DFT results

When polar orthorhombic Hf<sub>0.5</sub>Zr<sub>0.5</sub>O<sub>2</sub> (space group Pca2_1) with 6.25% of the cations replaced by Y and 6.25% by Ta ((001) film biaxially strained by 0%, one Hf<sub>14</sub>Zr<sub>14</sub>Y<sub>2</sub>Ta<sub>2</sub>O<sub>64</sub> SQS, P reversal in 32 f.u., lowest path found, path unconstrained) is calculated with r2SCAN+rVV10 (remark: not checked against measurements), the polarisation switching barrier is 36.8 meV per formula unit.

We ran HSE06 on r2SCAN+rVV10 geometries on wurtzite GaN co-doped with Li (12.5% of cation sites) and Hf (25% of cation sites) (zero pressure, single Ga<sub>30</sub>Hf<sub>12</sub>Li<sub>6</sub>N<sub>48</sub> SQS realization, uniform (no nucleation or domain walls) switching through the layered hexagonal structure) (remark: not checked against measurements) and found that its polarisation switching barrier is 148.1 meV per formula unit.

When wurtzite Zn<sub>0.67</sub>Mg<sub>0.33</sub>O with 8.33% of the anions replaced by S (zero pressure, single Zn<sub>32</sub>Mg<sub>16</sub>O<sub>44</sub>S<sub>4</sub> SQS realization, uniform (no nucleation or domain walls) switching through the layered hexagonal structure) is calculated with GGA-PBEsol (remark: not checked against measurements), the polarisation switching barrier is 99.0 meV per formula unit, the end-point energy difference of the switching path (final minus initial) at fixed dopant arrangement is 7.7 meV per formula unit and the P<sub>s</sub> = ΔP/2 along the c axis is 80.2 μC cm⁻².

We ran r2SCAN+rVV10 on Hf<sub>0.5</sub>Zr<sub>0.5</sub>O<sub>2</sub>:Sr (Pca2₁, 6.25% cation-site substitution, 3.12% of O sites vacant for charge balance) (ε = -2% (biaxial), (001) film, Hf<sub>15</sub>Zr<sub>15</sub>Sr<sub>2</sub>O<sub>62</sub> SQS supercell, uniform P reversal, spacer and polar layers trading places) (remark: not checked against measurements) and found that its polarisation switching barrier is 72.0 meV per formula unit, its end-point energy difference of the switching path (final minus initial) at fixed dopant arrangement is 69.0 meV per formula unit and its P<sub>s</sub> = ΔP/2 along the c axis is 51.7 μC cm⁻².

We ran HSE06 on r2SCAN+rVV10 geometries on polar orthorhombic ZrO<sub>2</sub> (space group Pca2_1) with 3.12% of the cations replaced by Si and 3.12% by Ti (fully relaxed, one Zr<sub>30</sub>SiTiO<sub>64</sub> SQS, lowest unconstrained polarization switching pathway found for 32 f.u.) (remark: not checked against measurements; the polar phase is strongly distorted) and found that its polarisation switching barrier is 0.8 meV per formula unit.

When w-Al<sub>0.75</sub>Sc<sub>0.25</sub>N with 6.25% O on the anion sublattice and 2.08% compensating vacancies on the cation sublattice ((0001) film, +3% biaxial strain, Al<sub>35</sub>Sc<sub>12</sub>N<sub>45</sub>O<sub>3</sub> SQS cell, homogeneous polarization switching via the h-BN-like structure) is calculated with GGA-PBEsol (remark: not checked against measurements), the polarisation switching barrier is 76.1 meV per formula unit and the end-point energy difference of the switching path (final minus initial) at fixed dopant arrangement is 7.3 meV per formula unit.

We ran r²SCAN on polar o-ZrO<sub>2</sub> co-doped with cation-site Nb (6.25%) and anion-site N (3.12%) (stress-free, one SQS (Zr<sub>30</sub>Nb<sub>2</sub>O<sub>62</sub>N<sub>2</sub>), homogeneous switching, polar layers become spacers and spacers become polar) (remark: not checked against measurements; another path to the same state is lower) and found that its polarisation switching barrier is 66.4 meV per formula unit.

When polar orthorhombic (Pca21) Hf0.75Zr0.25O2 with Ge on 6.25% of the cation sites (stress-free, one quasi-random Hf23Zr7Ge2O64 cell, uniform polarization reversal with the polar and spacer layers swapping roles) is calculated with GGA-PBEsol (remark: not checked against measurements; another path to the same state is lower), the polarisation switching barrier is 48.2 meV per formula unit.

When polar orthorhombic ZrO<sub>2</sub> (space group Pca2_1) with 3.12% of the cations replaced by Mg and 3.12% by Mo (0 GPa, one Zr<sub>30</sub>MgMoO<sub>64</sub> quasirandom supercell, spatially uniform +P to −P switching, tetragonal pathway) is calculated with r²SCAN (remark: not checked against measurements), the polarisation switching barrier is 25.1 meV per formula unit, the end-point energy difference of the switching path (final minus initial) at fixed dopant arrangement is -2.0 meV per formula unit and the P<sub>s</sub> = ΔP/2 along the c axis is 49.5 μC cm⁻².

When polar orthorhombic Hf<sub>0.5</sub>Zr<sub>0.5</sub>O<sub>2</sub> (space group Pca2₁) (ε = 0% (biaxial), (011) film, Hf<sub>16</sub>Zr<sub>16</sub>O<sub>64</sub> SQS supercell, uniform P reversal, spacer and polar layers trading places) is calculated with r2SCAN+rVV10 (remark: not checked against measurements), the polarisation switching barrier is 63.6 meV per formula unit, the P<sub>s</sub> = ΔP/2 along the c axis is 53.7 μC cm⁻² and the OOP spontaneous polarization is 37.9 μC cm⁻².

We ran r²SCAN on wurtzite Al<sub>0.67</sub>Sc<sub>0.33</sub>N co-doped with Zn (4.17% of cation sites) and Hf (4.17% of cation sites) (fully relaxed, one Al<sub>28</sub>Sc<sub>16</sub>Hf<sub>2</sub>Zn<sub>2</sub>N<sub>48</sub> SQS, lowest unconstrained polarization switching pathway found for 48 f.u.) (remark: not checked against measurements) and found that its polarisation switching barrier is 64.3 meV per formula unit.

When wurtzite ZnO co-doped with Li (8.33% of cation sites) and Al (8.33% of cation sites) (fully relaxed, one Zn<sub>40</sub>Li<sub>4</sub>Al<sub>4</sub>O<sub>48</sub> SQS, lowest unconstrained polarization switching pathway found for 48 f.u.) is calculated with GGA-PBEsol (remark: not checked against measurements), the polarisation switching barrier is 44.0 meV per formula unit.

We ran r²SCAN on polar orthorhombic (Pca21) ZrO2 with Zn on 3.12% of the cation sites and compensating vacancies on 1.56% of the O sites ((111) film at 0% biaxial strain, one quasi-random Zr31ZnO63 cell, uniform polarization reversal through the tetragonal structure) (remark: not checked against measurements) and found that its polarisation switching barrier is 29.2 meV per formula unit, its end-point energy difference of the switching path (final minus initial) at fixed dopant arrangement is 8.2 meV per formula unit and its P<sub>s</sub> = ΔP/2 along the c axis is 46.8 μC cm⁻².

We ran HSE06 on r2SCAN+rVV10 geometries on polar orthorhombic HfO<sub>2</sub> (space group Pca2_1) with 6.25% of the cations replaced by Ca and 6.25% by W (fully relaxed, one Hf<sub>28</sub>Ca<sub>2</sub>W<sub>2</sub>O<sub>64</sub> SQS, lowest unconstrained polarization switching pathway found for 32 f.u.) (remark: not checked against measurements) and found that its polarisation switching barrier is 26.2 meV per formula unit.

When polar orthorhombic ZrO<sub>2</sub> (space group Pca2_1) with 6.25% of the cations replaced by La and 6.25% by Ta ((001) film with ε<sub>xx</sub> = ε<sub>yy</sub> = -2% in the film plane, one Zr<sub>28</sub>La<sub>2</sub>Ta<sub>2</sub>O<sub>64</sub> SQS supercell, homogeneous reversal via space group Pbcm, O atoms traversing the cation planes) is calculated with GGA-PBEsol (remark: not checked against measurements), the polarisation switching barrier is 108.1 meV per formula unit, the end-point energy difference of the switching path (final minus initial) at fixed dopant arrangement is -0.4 meV per formula unit and the P<sub>s</sub> = ΔP/2 along the c axis is 66.9 μC cm⁻².

We ran r²SCAN on polar orthorhombic HfO<sub>2</sub> (space group Pca2_1) with 6.25% of the cations replaced by Mg and 6.25% by W (0 GPa, one Hf<sub>28</sub>Mg<sub>2</sub>W<sub>2</sub>O<sub>64</sub> quasirandom supercell, spatially uniform +P to −P switching, cross-plane oxygen motion through Pbcm) (remark: not checked against measurements) and found that its polarisation switching barrier is 161.9 meV per formula unit, its end-point energy difference of the switching path (final minus initial) at fixed dopant arrangement is 2.6 meV per formula unit and its P<sub>s</sub> = ΔP/2 along the c axis is 71.1 μC cm⁻².

We ran r2SCAN+rVV10 on wurtzite AlN with Zn on 4.17% of the cation sites and Sn on 4.17% of the cation sites (stress-free, one quasi-random Al44Zn2Sn2N48 cell, lowest unconstrained path found for polarization reversal in 48 formula units) (remark: not checked against measurements) and found that its polarisation switching barrier is 91.2 meV per formula unit.

When polar orthorhombic HfO<sub>2</sub> (space group Pca2_1) with 6.25% of the cations replaced by Al and 6.25% by Nb (ε = -2% (biaxial), (001) film, Hf<sub>28</sub>Al<sub>2</sub>Nb<sub>2</sub>O<sub>64</sub> SQS supercell, uniform P reversal, spacer and polar layers trading places) is calculated with DFT-LDA (remark: not checked against measurements), the polarisation switching barrier is 78.6 meV per formula unit, the end-point energy difference of the switching path (final minus initial) at fixed dopant arrangement is 9.0 meV per formula unit and the P<sub>s</sub> = ΔP/2 along the c axis is 59.7 μC cm⁻².

We ran r2SCAN+rVV10 on polar orthorhombic ZrO<sub>2</sub> (space group Pca2_1) with 6.25% of the cations replaced by La and 3.12% by W (stress-free, one SQS (Zr<sub>29</sub>La<sub>2</sub>WO<sub>64</sub>), homogeneous switching, polar layers become spacers and spacers become polar) (remark: not checked against measurements) and found that its polarisation switching barrier is 28.2 meV per formula unit, its end-point energy difference of the switching path (final minus initial) at fixed dopant arrangement is 2.5 meV per formula unit and its P<sub>s</sub> = ΔP/2 along the c axis is 51.4 μC cm⁻².

When Hf<sub>0.5</sub>Zr<sub>0.5</sub>O<sub>2</sub>:Ti (Pca2₁, Ti on 12.5% of cation sites) ((111) film biaxially strained by +2%, one Hf<sub>14</sub>Zr<sub>14</sub>Ti<sub>4</sub>O<sub>64</sub> SQS, P reversal in 32 f.u., lowest path found, path unconstrained) is calculated with r2SCAN+rVV10 (remark: not checked against measurements), the polarisation switching barrier is 25.3 meV per formula unit.

We ran HSE06 on r2SCAN+rVV10 geometries on Hf<sub>0.25</sub>Zr<sub>0.75</sub>O<sub>2</sub>:Ge (Pca2₁, Ge on 3.12% of cation sites) (fully relaxed, one Zr<sub>24</sub>Hf<sub>7</sub>GeO<sub>64</sub> SQS, lowest unconstrained polarization switching pathway found for 32 f.u.) (remark: not checked against measurements) and found that its polarisation switching barrier is 21.8 meV per formula unit.

When w-AlN with 6.25% O on the anion sublattice and 2.08% compensating vacancies on the cation sublattice ((0001) film at -2% biaxial strain, Al47N45O3 cell, lowest unconstrained path found for polarization reversal in 48 formula units) is calculated with DFT-LDA (remark: not checked against measurements), the polarisation switching barrier is 93.5 meV per formula unit.

When wurtzite ZnO alloyed with Cd at 25% of the cation sites ((0001) film biaxially strained by -2%, one Zn<sub>36</sub>Cd<sub>12</sub>O<sub>48</sub> SQS, P reversal in 48 f.u., lowest path found, path unconstrained) is calculated with GGA-PBEsol (remark: not checked against measurements), the polarisation switching barrier is 60.9 meV per formula unit.

We ran DFT-LDA on polar orthorhombic (Pca21) Hf0.5Zr0.5O2 with Mg on 3.12% of the cation sites and compensating vacancies on 1.56% of the O sites ((001) film at +3% biaxial strain, one quasi-random Zr16Hf15MgO63 cell, uniform polarization reversal with oxygen crossing the cation planes, through Pbcm) (remark: not checked against measurements) and found that its polarisation switching barrier is 139.0 meV per formula unit, its end-point energy difference of the switching path (final minus initial) at fixed dopant arrangement is 0.4 meV per formula unit and its P<sub>s</sub> = ΔP/2 along the c axis is 68.8 μC cm⁻².

We ran GGA-PBEsol on polar orthorhombic (Pca21) Hf<sub>0.5</sub>Zr<sub>0.5</sub>O<sub>2</sub> with N on 1.56% of the anion sites and F on 1.56% of the anion sites (0 GPa, one Hf<sub>16</sub>Zr<sub>16</sub>O<sub>62</sub>NF quasirandom supercell, spatially uniform +P to −P switching, cross-plane oxygen motion through Pbcm) (remark: not checked against measurements) and found that its polarisation switching barrier is 148.0 meV per formula unit, its end-point energy difference of the switching path (final minus initial) at fixed dopant arrangement is 2.4 meV per formula unit and its P<sub>s</sub> = ΔP/2 along the c axis is 66.3 μC cm⁻².

We ran r2SCAN+rVV10 on polar o-Hf<sub>0.5</sub>Zr<sub>0.5</sub>O<sub>2</sub> co-doped with cation-site Sc (6.25%) and anion-site H (3.12%) (stress-free, one SQS (Hf<sub>15</sub>Zr<sub>15</sub>Sc<sub>2</sub>O<sub>62</sub>H<sub>2</sub>), homogeneous switching, polar layers become spacers and spacers become polar) (remark: not checked against measurements; another path to the same state is lower) and found that its polarisation switching barrier is 107.6 meV per formula unit.

We ran r2SCAN+rVV10 on the polar orthorhombic Pca21 phase of HfO<sub>2</sub> with selenium on 1.56% of the anion sites (shift-across path via Pbcm (O crosses the cation planes), homogeneous reversal, Hf<sub>32</sub>O<sub>63</sub>Se cell, zero stress) (remark: not checked against measurements) and found that its polarisation switching barrier is 142.4 meV per formula unit, its end-point energy difference of the switching path (final minus initial) at fixed dopant arrangement is 0.1 meV per formula unit and its P<sub>s</sub> = ΔP/2 along the c axis is 64.9 μC cm⁻².

When polar o-phase (Pca21) Hf<sub>0.5</sub>Zr<sub>0.5</sub>O<sub>2</sub> containing uncompensated O vacancies at a site concentration of 1.56% ((111) film with ε<sub>xx</sub> = ε<sub>yy</sub> = 0% in the film plane, one Hf<sub>16</sub>Zr<sub>16</sub>O<sub>63</sub> SQS supercell, homogeneous reversal via space group Pbcm, O atoms traversing the cation planes) is calculated with HSE06 on r2SCAN+rVV10 geometries (remark: not checked against measurements), the polarisation switching barrier is 175.5 meV per formula unit.

When polar orthorhombic (Pca21) Hf0.5Zr0.5O2 with Zn on 3.12% of the cation sites and compensating vacancies on 1.56% of the O sites ((001) film at +2% biaxial strain, one quasi-random Zr16Hf15ZnO63 cell, uniform polarization reversal with oxygen crossing the cation planes, through Pbcm) is calculated with r2SCAN+rVV10 (remark: not checked against measurements), the polarisation switching barrier is 149.2 meV per formula unit, the end-point energy difference of the switching path (final minus initial) at fixed dopant arrangement is 0.7 meV per formula unit and the P<sub>s</sub> = ΔP/2 along the c axis is 69.7 μC cm⁻².

We ran GGA-PBEsol on wurtzite AlN with Ca on 8.33% of the cation sites and Sn on 8.33% of the cation sites (stress-free, one quasi-random Al40Ca4Sn4N48 cell, lowest unconstrained path found for polarization reversal in 48 formula units) (remark: not checked against measurements) and found that its polarisation switching barrier is 75.1 meV per formula unit.

When polar orthorhombic HfO<sub>2</sub> (space group Pca2_1) with 3.12% of the cations replaced by Sc and 3.12% by V (0 GPa, one Hf<sub>30</sub>ScVO<sub>64</sub> quasirandom supercell, spatially uniform +P to −P switching, tetragonal pathway) is calculated with r2SCAN+rVV10 (remark: not checked against measurements), the polarisation switching barrier is 57.9 meV per formula unit, the end-point energy difference of the switching path (final minus initial) at fixed dopant arrangement is -1.1 meV per formula unit and the P<sub>s</sub> = ΔP/2 along the c axis is 50.3 μC cm⁻².

We ran GGA-PBEsol on polar orthorhombic HfO<sub>2</sub> (space group Pca2_1) with 6.25% of the cations replaced by Sc and 6.25% by V (0 GPa, one Hf<sub>28</sub>Sc<sub>2</sub>V<sub>2</sub>O<sub>64</sub> quasirandom supercell, spatially uniform +P to −P switching, tetragonal pathway) (remark: not checked against measurements; the tetragonal structure is distorted) and found that its polarisation switching barrier is 33.5 meV per formula unit, its end-point energy difference of the switching path (final minus initial) at fixed dopant arrangement is -0.4 meV per formula unit and its P<sub>s</sub> = ΔP/2 along the c axis is 46.0 μC cm⁻².